First-principles data

Formula & Space group & System & Theory & Remark & Calculated band gap [eV] \\
\hline
orthorhombic Mg$_3$CdO$_4$ & Cmmm & at 15 GPa & AM05 & - & 2.68 \\
hexagonal Hf$_3$CN$_2$ & P$\bar{6}$2m & on the lattice of Nb3CN2 & r2SCAN+D3(BJ)-ATM & - & 0.00 \\
cubic Rb$_3$InH$_6$ & Fm$\bar{3}$m & - & LDA (VWN) & - & 1.33 \\
La3CuSnSe7 & P63 & (0001) biaxial strain, ε_∥ = +2.4%, ε_⊥ = 0 & HSE06 & - & 2.34 \\
tetragonal TiTaGe & I4/mmm & - & vdW-DF-C09 & - & 0.00 \\
monoclinic MgSnP$_2$O$_8$ & C2/m & -0.5% biaxial strain in the (100) plane & DD-RSH-CAM & - & 7.44 \\
rhombohedral SbN$_9$ & R$\bar{3}$ & - & HSE06+D3(BJ) & - & 3.85 \\
In3AlN4 & R-3m & - & HSE03 & - & 1.75 \\
triclinic CuHSe & P$\bar{1}$ & - & HSE06+D3(BJ) & - & 0.00 \\
trigonal Li$_4$Se$_3$S & P3m1 & +1.8% shear strain between [0001] and [11-20] & MGGAC & - & 1.30 \\
CdB2TiO6 & R-3 & - & GW (G0W0 from r2SCAN) & - & 4.87 \\
MnIrO3 & R-3 & - & SCAN & not the ground state & 0.00 \\